a-InGaZnO4 (low density, 5.53 g/cc), nearest metal to an H on metal at an O vacancy holding two H (charge +2) by r²SCAN ΔSCF (remark: not checked against measurements; a learned potential made the glass; without the cell's charged background, about 0.2 eV higher per unit of positive charge; some sites include a lasting rearrangement of the glass) → site-averaged Ga 2p CLS (4 Ga sites, site BE minus mean Ga BE in the defect-free film) 0.25 eV, minimum Ga 2p core-level binding-energy shift over 4 Ga sites (relative to the Ga mean in the defect-free film) -0.03 eV, highest Ga 2p core-level shift among 4 Ga sites, relative to the mean Ga 2p binding energy of the defect-free film 0.57 eV